Computed values

When Be2AlO2N (space group R3m) is calculated with DFT (r2SCAN), the bulk modulus is 235 GPa.